Pca2₁ HfO$_2$ with 6.25% La on cation sites, compensated by vacancies on 1.56% of O sites, clamped to the polar phase's (111) plane at -2% biaxial strain, in its own lowest orientation, one quasi-random Hf30La2O63 cell
functional: r2SCAN meta-GGA
remark: not checked against measurements
pseudocubic short-axis length: 5.044 Å
intermediate pseudocubic lattice parameter: 5.082 Å
longest pseudocubic lattice constant: 5.238 Å

CoAl in Pm-3m, randomly distributed O interstitials, 6.1 per 100 lattice sites, begun with parallel moments
functional: DFT (PBEsol)
remark: the interstitials may not be on their most stable site; not fully relaxed
electronic density of states at the Fermi energy, N(E$_F$): 0.43 states/(eV atom)